Calculated properties

[r2SCAN] CdCu4HgS4 (space group C2): formation energy per atom = -0.3 eV atom⁻¹
[HSE (25% exact exchange in Si, 33% in Ge) defect energies in mass action] Si:Ga,Sn grown at 1200 °C with [Ga] = 10^20.16 cm⁻³ and [Sn] = 10^20.1 cm⁻³ (remark: in holes, at the solubility limit): log₁₀ of the upper limit on doping in cm⁻³ = 20.06
[r2SCAN] B6BaNi12 (space group R-3m), (10-11) slab, ISPIN = 1: surface energy per unit area = 1.9 J/m²
[r2SCAN] CsO2Sc (space group P21/m): atomic volume = 22 Å3/atom